First-principles data

compound & system & functional & remark & d$_{min}$ of the O atom (bond to Ti) [angstrom] & Bader charge of the O atom [e] \\
\hline
oxygen interstitial in a TiN(001)/amorphous Ta$_{2}$O$_{5}$/TiN(001) sandwich with 5.2 additional oxygen atoms per nm² & located in the electrode at a distance of 2.3 Å from interface #1, areal concentration 8.6×10¹³ cm⁻² & DFT (r2SCAN) & one site in one model; the defect moves or rebonds away from this site & 2.13 & -1.42 \\
N site occupied by O in a stack of amorphous Al$_{2}$O$_{3}$ between two TiN(001) contacts with an extra 5.2 O per nm² & at interface 1, in the electrode monolayer next to the oxide, with 5 Ti–defect bonds, 8.6×10¹³ cm⁻² & DFT (r2SCAN) & one site in one model & 2.06 & -1.38 \\